Calculated properties

With RS-DDH+SOC, we obtain for ordered AgIn0.5Ga0.5S2 [I-4] a computed smallest direct gap of 1.872 eV.